r²SCAN+rVV10 run on Ba2SrS3 [P-3m1] finished: compression modulus = 49 GPa
DFT (r2SCAN) run on monoclinic Mg2Mn3AlS8 [C2/m, no. 12] finished: net spin moment = 0.27 μB per atom
DFT (r2SCAN) run on cubic Sc6Ti7Ni16 [Fm-3m, no. 225] finished: PDOS(EF) of scandium 3d orbitals per eV per atom of Sc = 0.25, PDOS(EF) of titanium 3d orbitals per eV per atom of Ti = 0.42, PDOS(EF) of nickel 3d orbitals per eV per atom of Ni = 0.25
r²SCAN shifted to the HSE06 gap run on Gd4Zr3O12 [P-1] finished: long-wavelength refractive index = 2.02, high-frequency dielectric constant = 4.06, index of refraction n for 589 nm light = 2.05, Δn(λ → ∞) = 0.041, birefringence Δn at 589 nm = 0.044, Abbe no. = 43
DFT (r2SCAN) run on monoclinic RhPt3Si4 [Pm, no. 6] finished: occupation n_4d per Rh atom = 8.4, mean energy of the filled rhodium 4d states measured from the Fermi level = -3.72 eV, occupation n_5d per Pt atom = 8.9, mean energy of the filled platinum 5d states measured from the Fermi level = -5.00 eV, occupation n_3p per Si atom = 2.7, mean energy of the filled silicon 3p states measured from the Fermi level = -5.01 eV
r²SCAN+rVV10 shifted to the HSE06 gap run on Cd(C4H3N2Cl)2(SCN)2 [P-1] finished: photon energy at which the direct absorption coefficient reaches 1 μm⁻¹ = 3.69 eV, calculated optical absorption onset relative to Eg = 0.20 eV, photon energy at which the direct absorption coefficient reaches 10 μm⁻¹ = 4.56 eV, α at 589 nm (direct transitions only) = 0.00 per μm, ideal solar cell efficiency for a 0.5 μm thick absorber with direct absorption only = 0.8 %
r²SCAN+rVV10 run on monoclinic VTe3 [P21/m, no. 11] finished: elastic stiffness constant C11 = 32.1 GPa, elastic stiffness constant C12 = 10.0 GPa, elastic stiffness constant C13 = 11.8 GPa, elastic stiffness constant C22 = 79.0 GPa, elastic stiffness constant C23 = 7.6 GPa, elastic stiffness constant C33 = 34.8 GPa
DFT (r2SCAN) run on orthorhombic Zr3NbRu4 [Pmmm, no. 47] finished: compression modulus = 205 GPa
DFT (r2SCAN) run on orthorhombic MnAu2 [Pnma, no. 62] finished: Mn-projected spin moment magnitude from a calculation with spin-orbit coupling = 4.26 Bohr magnetons
DFT (r2SCAN) run on Li4Hg [I4/m] finished: PDOS(EF) of mercury 5d orbitals per eV per atom of Hg = 0.011
r²SCAN+U run on AgNi2CoF8 [Cmmm] finished: occupation n_2p per F atom = 5.7, F 2p-band center vs. VBM (occupied states) = -4.21 eV
DFT (r2SCAN) run on CaIrZnSi2 [I-4m2] finished: bandwidth of hyperbolic dispersion = 0.00 eV, average interband ε₂ between 800 and 2500 nm = 32